Calculated properties

compound & symmetry & method & volume [Å³ per atom] \\
\hline
Ca$_6$VS$_8$ & Fm-3m & GGA-PBEsol & 23 \\